crystal & symmetry & system & theory & result \\
\hline
ordered Mg0.5Zn0.5Se & R3m & - & DFT-PBEsol & orientationally averaged effective hole mass (harmonic average) 0.309 m₀; shear modulus (VRH average) 19.97 GPa; Young's modulus (Voigt–Reuss–Hill average) 53.47 GPa; elastic modulus C11 87.63 GPa; elastic modulus C12 40.65 GPa \\
GaAl3P2As2 & Pm & +1.6% uniaxial strain along [001] & DFT-PBEsol & orientationally averaged effective hole mass (harmonic average) 0.258 m₀; E_strained − E_unstrained 1.949 meV atom⁻¹; uniaxial tensile stress (negative in compression) 1.853 GPa \\